formula	system	functional	remark	result
interstitial copper near the interface between amorphous HfO₂ and the underlying amorphous InGaZn₄O₇	1.7 Å past interface 2 into the amorphous InGaZn₄O₇, for q = +3 bound to 4 O, for q = +1 bound to 3 O + 2 Zn	r2SCAN	one site in one model; includes a wider rearrangement of the stack; the defect moves or rebonds away from this site; its depth differs with its charge	effective correlation energy U_eff at charge state +2 1.25 eV
regular N atom (as a self-trapping site) near the interface of SiO2 on Si3N4	3.1 Å deep in the a-Si₃N₄ layer measured from interface 1, bonded to 3 Si	HSE06	one site in one model; this method missed its lab check	effective correlation energy U_eff at charge state -1 0.50 eV
O vacancy near the interface of a HfO₂ and SiO₂ bilayer on Si(001), HfO₂ outermost	0.4 Å into the a-SiO₂ layer from interface 3, its second interface with HfO₂, bonded to 2 Hf and 1 Si	TASK	one site in one model; not converged with the cell's size; the same calculation in HSE06 missed its lab check	effective correlation energy U_eff at charge state +1 -2.48 eV
interstitial H near the Si₂N₂O/Si(001) interface	depth of 0.8 Å in amorphous Si₂N₂O from interface 1, 1 Si neighbor(s) in charge state +1, 1 Si neighbor(s) in charge state -1	TASK	one site in one model; includes a wider rearrangement of the stack; the same calculation in HSE06 missed its lab check	effective correlation energy U_eff at charge state 0 0.15 eV